| Compound | Symmetry | Case | Theory | Calculated minimum direct energy gap [eV] | Reciprocal of the direction-averaged inverse hole effective mass [m_e] |
|---|---|---|---|---|---|
| C10H4Br4N2 | Cc | at 4 GPa | HISS | 4.311 | 2.551 |